First-principles data

Q: What does LDA give for a (010)-oriented MnNi$_5$ surface [#65] (10.5 Å thin film)?
A: The density of states within about 0.2 eV of the Fermi level is 1.641 states/eV per atom, the spin polarisation near the Fermi level is -2.66 % and the largest spin moment on one atom is 2.538 μB.

Q: What does mBEEF give for the (11-20) surface of LaZnAsN [R3m] (4.0 Å film)?
A: The density of states within about 0.2 eV of the Fermi level is 0.924 states/eV per atom.

Q: What does r2SCAN+rVV10 give for a (10-10)-oriented La$_3$CoAl$_3$Si$_2$ surface [#189] (12.2 Å thin film)?
A: The density of states within about 0.2 eV of the Fermi level is 0.539 states/eV per atom.

Task: estimate the PBEsol result for a (11-20)-oriented RuNi$_2$Cu surface [#187] (5.1 Å thin film).
Answer: density of states within about 0.2 eV of the Fermi level 1.455 states/eV per atom, spin polarisation near the Fermi level -22.53 % and largest spin moment on one atom 0.588 μB

Task: estimate the r²SCAN result for the (001) surface of Zr2InN [Cmcm] (6.9 Å film).
Answer: density of states within about 0.2 eV of the Fermi level 0.648 states/eV per atom

Task: estimate the LDA result for the (110) surface of RhPdZnGa [P4mm] (6.4 Å film).
Answer: density of states within about 0.2 eV of the Fermi level 0.374 states/eV per atom

Task: estimate the HISS result for a (110)-oriented AgIn$_2$Sn$_2$ surface [#107] (11.5 Å thin film).
Answer: density of states within about 0.2 eV of the Fermi level 0.371 states/eV per atom

Q: What does r2SCAN+rVV10 give for a (100)-oriented CaCoNiGe$_2$ surface [#119] (4.0 Å thin film)?
A: The density of states within about 0.2 eV of the Fermi level is 0.617 states/eV per atom, the spin polarisation near the Fermi level is -18.65 % and the largest spin moment on one atom is 1.790 μB.